I at the S position (site 1 of 5) in Hf$_3$Ta$_2$S$_5$Se$_5$ (space group P3m1) (1-in-15 replacement) was studied in OFR2, where its density of electronic states g(E) within roughly 0.4 eV on either side of the Fermi level equals 0.323 states/eV per atom.

Within PBEsol+D3(BJ), InGa$_3$Al$_2$P$_6$ (space group Pmm2) is found to have a heat of formation of -0.36 eV/atom.